Calculated properties

1. Tl2CdZnF6 (space group Fm-3m, cubic): HSE06 enthalpy of formation -2.17 eV/atom
2. Nb2TaRh (space group P4/mmm, tetragonal): rev-vdW-DF2 enthalpy of formation -0.22 eV/atom
3. Ag2CuSn (space group Pmmm, orthorhombic): LDA (remark: doubtful: it includes the strain energy of another functional's geometry) enthalpy of formation 0.05 eV/atom
4. Rh2AgIn (space group P4/mmm): HSE06 enthalpy of formation -0.15 eV/atom